Computed values

1. Cl$_3$RbSr (space group Pnma, orthorhombic): r²SCAN+U, at the ground state's structure estimated depth of the Eu²⁺ 5d level below the conduction band minimum 0.74 eV